First-principles data

Compound; System; Theory; Remark; (+2/+1) charge transition level above the Si VBM [eV]
a regular Si-Si bond with added 2 H near the interface of SiO2 on Si(001); 0.2 Å into the amorphous SiO2 from interface 2; HISS; "one site in one model; a metastable level in HSE06; the passivant doesn't stay bonded at the defect; the defect moves or rebonds away from this site; the same calculation in HSE06 missed its lab check"; 0.15